{"compound": "V3Ru4Si", "space_group": "R-3m", "system": "(12-38) surface", "method": "r²SCAN", "work function Φ [eV]": 4.21}
{"compound": "HfTaRe", "space_group": "Imma", "system": "(011) surface", "method": "r²SCAN", "work function Φ [eV]": 3.02}